Computed values

[r2SCAN+rVV10] β-Si3N4(0001) with a mixed termination of 6.0 OH nm⁻² and 6.0 NH nm⁻², etch step (*N)2(*NH)Si(OH) + HF(g) + HF(g) → (*N)(*NH)SiF(OH) + *NH + HF(g) (HF breaking the Si-N back bond (to *N), with a second HF as the proton's relay), in-plane cell area of 1.50 nm² (remark: the surface is metastable, as it has a lower form): ZPE correction to the coadsorption energy of both molecules before reaction = 0.16 eV, ΔE_ZPE (separated reactants → separated products) = 0.11 eV